Relaxed structures from a DFT study of a free-standing (001) film of 6 cation layers cut from polar orthorhombic (Pca21) Hf0.5Zr0.5O2; polar axis c, Hf and Zr in alternate planes, 1×2 cell, with 2 × (OH⁻ added on the positive face and H⁺ added on the negative face), doped with 1 N for O and 1 F for O per 53 Å² cell

They can include metastable forms, forms that only their symmetry keeps from distorting, and reference structures, such as a clean host or a free molecule. Many lattices were held, and may come from another functional. Learned potentials proposed many of the starting structures, and made any amorphous part.

A film (1 F, 4 H, 12 Hf, 1 N, 48 O and 12 Zr atoms), relaxed in r2SCAN+rVV10:
78
Lattice="5.0381 0 0 -0.0032 10.4978 0 0 0 30.5" pbc="T T F"
H 1.561 1.934 7.005
O 2.205 1.284 7.331
H 3.575 4.787 7.331
O 2.808 4.176 7.385
O 4.82 6.008 7.946
O 0.394 3.209 8.196
O 0.814 8.583 8.183
O 4.5 0.571 8.443
Zr 3.66 2.422 8.61
Hf 1.294 4.9 8.672
Hf 1.272 10.47 8.728
Zr 4.184 7.71 8.752
O 2.489 6.495 9.613
O 2.917 9.202 9.698
O 2.778 3.858 9.934
O 2.302 1.284 9.957
O 0.459 4.627 10.567
O 4.801 7.213 10.567
O 4.639 2.03 10.668
O 0.522 9.818 10.655
Zr 1.623 8.061 10.934
Hf 3.786 0.219 11.122
Zr 1.39 2.793 11.221
Hf 3.712 5.379 11.154
O 2.343 6.62 12.247
O 2.778 9.23 12.332
O 2.4 1.359 12.448
O 2.797 4.037 12.457
O 4.739 0.6 13.024
O 4.718 5.942 12.969
O 0.474 3.259 13.083
F 0.508 8.508 13.073
Zr 3.772 2.451 13.702
Hf 1.381 5.099 13.713
Zr 3.62 7.606 13.723
Hf 1.461 10.378 13.695
N 2.351 6.499 14.899
O 2.793 9.161 14.911
O 2.388 1.211 14.954
O 2.783 3.838 15
O 4.742 1.891 15.509
O 0.381 4.554 15.498
O 4.717 7.189 15.513
O 0.428 9.815 15.517
Hf 3.754 0.174 16.228
Zr 1.387 2.783 16.203
Hf 3.71 5.44 16.191
Zr 1.419 8.014 16.173
O 2.385 1.399 17.485
O 2.391 6.642 17.496
O 2.779 9.273 17.463
O 2.8 4.049 17.622
O 0.399 3.276 17.933
O 4.789 6.007 17.973
O 4.704 0.74 18.106
O 0.409 8.584 18.097
Hf 1.358 5.062 18.721
Zr 3.762 7.677 18.72
Hf 1.376 10.358 18.687
Zr 3.764 2.52 18.877
O 2.69 9.092 19.943
O 2.296 1.158 19.985
O 4.98 4.295 20.049
O 2.337 6.468 20.01
O 2.472 3.887 20.369
O 4.748 7.006 20.749
O 0.227 9.679 20.708
O 4.617 1.801 20.754
Hf 3.461 0.061 21.237
Hf 3.759 5.341 21.287
Zr 1.487 8.057 21.253
Zr 0.947 2.998 21.48
O 2.293 1.649 22.537
O 2.314 6.356 22.542
O 2.536 9.279 22.472
O 4.864 4.213 22.575
H 2.164 1.347 23.441
H 2.379 6.46 23.495

A film (1 F, 4 H, 12 Hf, 1 N, 48 O and 12 Zr atoms), relaxed in r2SCAN+rVV10:
78
Lattice="5.0381 0 0 -0.0032 10.4978 0 0 0 30.5" pbc="T T F"
H 1.428 1.932 6.988
O 2.065 1.288 7.337
O 2.631 4.207 7.4
H 3.395 4.82 7.359
O 0.577 8.632 8.013
O 4.616 6.021 8.087
O 0.222 3.241 8.202
O 4.352 0.595 8.559
Zr 3.502 2.436 8.612
Hf 1.127 4.922 8.706
Hf 1.141 10.427 8.712
Zr 4.069 7.783 8.864
O 2.316 6.5 9.703
O 2.706 9.186 9.711
O 2.625 3.86 9.936
O 2.144 1.29 9.959
O 0.342 4.629 10.628
O 0.343 9.744 10.574
O 4.508 2.086 10.719
O 4.666 7.18 10.666
Hf 3.672 0.245 11.073
Hf 3.554 5.367 11.064
Zr 1.467 8.066 11.154
Zr 1.278 2.768 11.268
O 2.769 9.277 12.308
O 2.395 6.582 12.391
O 2.323 1.345 12.453
O 2.808 4.018 12.458
O 4.706 0.645 12.992
F 4.754 5.851 13.018
O 0.475 8.494 13.042
O 0.473 3.323 13.154
Zr 3.764 2.378 13.684
Hf 1.413 10.292 13.722
Hf 1.521 5.036 13.779
Zr 3.715 7.83 13.761
O 2.352 1.253 14.96
O 2.83 3.881 15.002
O 2.445 6.454 14.953
N 2.772 9.139 14.957
O 4.72 1.909 15.524
O 0.46 4.586 15.537
O 4.791 7.136 15.477
O 0.389 9.835 15.592
Hf 3.687 0.172 16.231
Zr 1.388 2.765 16.211
Zr 1.43 8.078 16.211
Hf 3.795 5.433 16.253
O 2.362 1.409 17.52
O 2.43 6.654 17.484
O 2.772 9.297 17.545
O 2.824 4.053 17.635
O 0.403 3.295 17.936
O 4.816 6.026 17.998
O 0.408 8.599 18.128
O 4.689 0.76 18.164
Hf 1.386 5.064 18.736
Hf 1.353 10.379 18.743
Zr 3.756 7.706 18.751
Zr 3.777 2.518 18.896
O 2.289 1.179 20.033
O 2.346 6.483 20.02
O 2.692 9.105 19.992
O 5.001 4.304 20.061
O 2.486 3.902 20.382
O 0.229 9.693 20.744
O 4.62 1.816 20.789
O 4.757 7.02 20.776
Hf 3.461 0.078 21.279
Hf 3.778 5.348 21.302
Zr 1.494 8.067 21.29
Zr 0.964 3.005 21.495
O 2.535 9.292 22.514
O 2.305 1.669 22.577
O 4.882 4.226 22.589
O 2.329 6.36 22.558
H 2.185 1.39 23.489
H 2.397 6.457 23.512

A film (1 F, 4 H, 12 Hf, 1 N, 48 O and 12 Zr atoms), relaxed in r2SCAN+rVV10:
78
Lattice="5.0381 0 0 -0.0032 10.4978 0 0 0 31" pbc="T T F"
H 2.189 3.695 6.976
H 3.399 4.676 7.545
N 2.63 4.062 7.814
F 2.139 1.079 7.935
O 4.704 5.985 8.614
O 0.569 8.626 8.627
O 0.304 3.179 8.957
Zr 3.55 2.434 9.213
O 4.373 0.577 9.255
Hf 1.195 4.915 9.298
Hf 1.156 10.402 9.332
Zr 4.05 7.693 9.388
O 2.357 6.493 10.257
O 2.744 9.171 10.274
O 2.166 1.317 10.498
O 2.728 3.888 10.479
O 0.427 4.646 11.239
O 4.683 7.21 11.203
O 0.439 9.797 11.241
O 4.492 2.088 11.405
Hf 3.698 0.222 11.634
Hf 3.643 5.358 11.74
Zr 1.499 8.042 11.683
Zr 1.305 2.776 11.8
O 2.351 6.582 12.916
O 2.816 9.222 12.886
O 2.299 1.295 12.985
O 2.745 3.985 13.009
O 4.67 0.583 13.61
O 4.671 5.857 13.607
O 0.512 8.462 13.64
O 0.469 3.243 13.735
Zr 3.73 2.373 14.213
Zr 3.771 7.679 14.214
Hf 1.383 10.278 14.22
Hf 1.37 5.054 14.276
O 2.355 1.175 15.494
O 2.8 3.838 15.545
O 2.363 6.456 15.475
O 2.774 9.094 15.472
O 4.699 1.885 16.08
O 0.441 4.578 16.123
O 4.688 7.161 16.089
O 0.413 9.799 16.127
Zr 1.379 2.736 16.729
Zr 1.386 8.013 16.728
Hf 3.714 0.159 16.769
Hf 3.726 5.383 16.752
O 2.358 1.364 18.034
O 2.371 6.602 18.003
O 2.756 9.239 18.012
O 2.807 4.01 18.167
O 0.402 3.224 18.482
O 4.76 5.961 18.531
O 0.4 8.536 18.639
O 4.671 0.699 18.668
Hf 1.349 10.329 19.236
Hf 1.345 5.012 19.252
Zr 3.733 7.643 19.251
Zr 3.757 2.483 19.423
O 2.276 1.123 20.535
O 2.32 6.433 20.532
O 2.675 9.056 20.483
O 4.966 4.254 20.586
O 2.455 3.854 20.908
O 0.211 9.644 21.244
O 4.599 1.765 21.307
O 4.729 6.973 21.288
Hf 3.443 0.024 21.781
Hf 3.745 5.306 21.821
Zr 1.469 8.019 21.788
Zr 0.934 2.963 22.022
O 2.516 9.24 23.012
O 2.276 1.614 23.084
O 4.849 4.183 23.111
O 2.293 6.315 23.071
H 2.15 1.316 23.99
H 2.357 6.418 24.024

A film (1 F, 4 H, 12 Hf, 1 N, 48 O and 12 Zr atoms), relaxed in r2SCAN+rVV10:
78
Lattice="5.0381 0 0 -0.0032 10.4978 0 0 0 31.1" pbc="T T F"
H 2.047 4.081 6.98
H 3.272 4.915 7.709
N 2.469 4.305 7.877
O 2.075 1.234 8.039
O 0.259 8.932 8.437
F 0.069 3.434 8.791
O 4.687 6.201 8.815
Zr 3.201 2.436 9.102
Hf 1.123 0.008 9.292
Hf 1.169 5.146 9.442
O 4.448 0.96 9.623
Zr 4.105 7.959 9.632
O 2.615 9.288 10.279
O 2.319 6.608 10.358
O 2.66 3.929 10.506
O 2.088 1.396 10.629
O 0.201 9.585 11.11
O 0.36 4.584 11.24
O 4.689 7.162 11.403
Hf 3.69 0.328 11.711
Hf 3.63 5.373 11.808
Zr 1.487 8.089 11.836
O 4.463 2.173 11.955
Zr 1.328 2.825 11.992
O 2.824 9.261 12.929
O 2.368 6.59 13.019
O 2.273 1.279 13.1
O 2.753 4.022 13.093
O 4.707 5.827 13.701
O 0.564 8.479 13.736
O 4.681 0.488 13.779
O 0.587 3.262 13.97
Zr 3.825 2.357 14.261
Zr 3.824 7.674 14.291
Hf 1.426 5.096 14.422
Hf 1.437 10.295 14.375
O 2.45 1.196 15.59
O 2.914 3.859 15.628
O 2.455 6.482 15.582
O 2.85 9.092 15.556
O 4.787 7.165 16.145
O 4.796 1.886 16.169
O 0.56 4.619 16.286
O 0.512 9.806 16.276
Zr 1.472 2.751 16.806
Zr 1.47 8.012 16.845
Hf 3.8 0.178 16.865
Hf 3.812 5.391 16.854
O 2.442 1.371 18.119
O 2.466 6.606 18.104
O 2.851 9.244 18.105
O 2.902 4.017 18.263
O 0.499 3.22 18.581
O 4.85 5.979 18.627
O 4.751 0.704 18.768
O 0.493 8.536 18.751
Hf 1.427 5.011 19.343
Hf 1.437 10.341 19.322
Zr 3.819 7.652 19.362
Zr 3.847 2.492 19.517
O 2.355 1.132 20.624
O 2.397 6.44 20.628
O 2.75 9.067 20.579
O 0.003 4.261 20.676
O 2.532 3.862 21.003
O 0.284 9.65 21.348
O 4.676 1.774 21.406
O 4.804 6.981 21.383
Hf 3.519 0.033 21.877
Hf 3.821 5.313 21.916
Zr 1.544 8.029 21.883
Zr 1.012 2.971 22.117
O 2.591 9.249 23.107
O 2.352 1.62 23.178
O 4.929 4.192 23.204
O 2.373 6.324 23.166
H 2.209 1.304 24.076
H 2.435 6.424 24.12

A film (1 F, 4 H, 12 Hf, 1 N, 48 O and 12 Zr atoms), relaxed in r2SCAN+rVV10:
78
Lattice="5.0381 0 0 -0.0032 10.4978 0 0 0 31" pbc="T T F"
H 2.808 0.711 6.985
H 1.586 1.764 7.241
N 2.241 1.142 7.711
O 2.686 4.094 8.006
O 4.852 6.025 8.563
O 0.588 8.697 8.607
F 4.508 0.644 8.895
O 0.371 3.136 8.978
Zr 3.516 2.634 9.065
Hf 1.32 4.879 9.21
Zr 4.114 7.633 9.321
Hf 1.328 10.403 9.296
O 2.414 6.529 10.236
O 2.822 9.243 10.202
O 2.301 1.337 10.44
O 2.763 3.906 10.533
O 0.445 9.86 11.15
O 0.451 4.661 11.221
O 4.725 7.239 11.179
O 4.591 2.018 11.33
Zr 1.521 8.068 11.635
Hf 3.718 0.253 11.696
Zr 1.331 2.806 11.749
Hf 3.691 5.386 11.732
O 2.362 6.623 12.894
O 2.804 9.243 12.872
O 2.307 1.331 12.975
O 2.777 4.015 13.019
O 4.663 0.607 13.629
O 4.686 5.895 13.603
O 0.499 8.509 13.589
O 0.472 3.269 13.7
Zr 3.736 2.424 14.22
Hf 1.384 5.074 14.249
Zr 3.776 7.704 14.196
Hf 1.387 10.304 14.215
O 2.356 1.205 15.489
O 2.801 3.867 15.546
O 2.366 6.48 15.46
O 2.774 9.121 15.456
O 4.703 1.918 16.079
O 0.441 4.6 16.1
O 4.693 7.193 16.076
O 0.415 9.823 16.113
Zr 1.383 2.766 16.725
Hf 3.735 5.414 16.739
Zr 1.393 8.036 16.717
Hf 3.718 0.188 16.756
O 2.365 1.392 18.026
O 2.38 6.631 17.992
O 2.762 9.268 17.999
O 2.814 4.04 18.16
O 0.41 3.255 18.477
O 4.77 5.991 18.517
O 0.407 8.565 18.627
O 4.679 0.728 18.657
Hf 1.353 5.042 19.245
Zr 3.74 7.672 19.239
Hf 1.356 10.357 19.226
Zr 3.762 2.511 19.413
O 2.284 1.152 20.524
O 2.329 6.464 20.522
O 2.683 9.085 20.472
O 4.974 4.286 20.579
O 2.463 3.883 20.9
O 0.22 9.674 21.232
O 4.606 1.796 21.297
O 4.737 7.003 21.278
Hf 3.451 0.054 21.769
Hf 3.753 5.336 21.812
Zr 1.476 8.049 21.777
Zr 0.94 2.993 22.013
O 2.522 9.271 23
O 2.282 1.642 23.074
O 4.855 4.212 23.103
O 2.297 6.343 23.06
H 2.145 1.332 23.974
H 2.348 6.434 24.015

A film (1 F, 4 H, 12 Hf, 1 N, 48 O and 12 Zr atoms), relaxed in r2SCAN+rVV10:
78
Lattice="5.0381 0 0 -0.0032 10.4978 0 0 0 30.6" pbc="T T F"
H 0.102 6.831 7.02
H 4.063 5.653 7.407
O 2.142 1.235 7.498
F 2.459 4.363 7.499
N 4.732 6.317 7.797
O 0.269 8.95 7.897
O -0.002 3.482 8.299
Zr 3.293 2.47 8.573
Hf 1.132 0.065 8.726
Hf 1.083 4.972 8.899
O 4.424 0.918 9.135
Zr 4.061 8.049 9.107
O 2.571 9.303 9.737
O 2.377 6.591 9.802
O 2.626 3.917 9.979
O 2.076 1.38 10.105
O 0.132 9.509 10.554
O 4.77 7.029 10.67
O 0.347 4.582 10.767
Hf 3.66 0.315 11.18
Hf 3.582 5.363 11.272
Zr 1.468 8.05 11.256
O 4.421 2.166 11.429
Zr 1.291 2.798 11.451
O 2.792 9.227 12.378
O 2.35 6.583 12.477
O 2.233 1.251 12.568
O 2.713 4 12.56
O 4.676 5.836 13.146
O 0.508 8.45 13.148
O 4.642 0.466 13.235
O 0.547 3.237 13.447
Zr 3.781 2.338 13.725
Zr 3.782 7.664 13.768
Hf 1.394 10.26 13.821
Hf 1.379 5.074 13.875
O 2.399 1.168 15.05
O 2.405 6.457 15.044
O 2.792 9.069 15.018
O 2.87 3.837 15.091
O 4.744 1.862 15.635
O 4.736 7.144 15.612
O 0.512 4.601 15.742
O 0.451 9.772 15.717
Hf 3.749 0.156 16.324
Zr 1.423 2.729 16.26
Hf 3.762 5.366 16.316
Zr 1.42 7.988 16.31
O 2.391 1.35 17.58
O 2.417 6.583 17.567
O 2.798 9.222 17.566
O 2.851 3.994 17.723
O 0.447 3.199 18.036
O 4.801 5.957 18.089
O 4.701 0.68 18.227
O 0.442 8.516 18.21
Hf 1.377 4.987 18.803
Zr 3.77 7.628 18.824
Hf 1.388 10.32 18.784
Zr 3.798 2.468 18.975
O 2.7 9.044 20.039
O 2.307 1.11 20.086
O 4.993 4.236 20.136
O 2.347 6.417 20.089
O 2.483 3.838 20.462
O 4.754 6.958 20.844
O 0.236 9.626 20.808
O 4.629 1.749 20.863
Hf 3.471 0.009 21.338
Zr 1.495 8.005 21.344
Hf 3.772 5.288 21.376
Zr 0.964 2.946 21.576
O 2.303 1.596 22.639
O 2.322 6.297 22.626
O 2.545 9.223 22.568
O 4.879 4.167 22.664
H 2.168 1.289 23.541
H 2.383 6.396 23.58
